[r2SCAN+U+rVV10] CrSbF8 in C2/c: formation enthalpy = -2.62 eV per atom